First-principles data

At the r2SCAN+rVV10 shifted to the HSE06 gap level, Cs3NbPo4 in I-43m shows a refractive index extrapolated to infinite wavelength of 2.45, an ε∞ of 6.02, an optical constant n at 589 nm of 2.99, an energy at which direct absorption first reaches 1 per micrometre of 1.69 eV, a calculated excess of the optical onset over the energy gap of 0.00 eV and an energy at which direct absorption first reaches 10 per micrometre of 2.12 eV.
At the DFT (r2SCAN) level, CaLa2Pd9 in P4/mmm shows a reflectivity for light of wavelength 450 nm of 47 %, a reflectivity for light of wavelength 550 nm of 47 %, a reflectivity for light of wavelength 633 nm of 48 % and a reflectivity for light of wavelength 650 nm of 48 %.
According to DFT (r2SCAN), La8PtIn2 in C2/m has a B0 of 43 GPa.
At the r2SCAN + SOC level, VRhPt2 in P4/mmm shows a MAE per unit volume of -2.34 MJ/m³, a magnetocrystalline anisotropy (MCA) of -0.84 meV per magnetic atom and a magnetic polarization J (spin only) of 0.13 T.